1. LuZr5Ga4 [P4/m]: r2SCAN calculated band gap 0.00 eV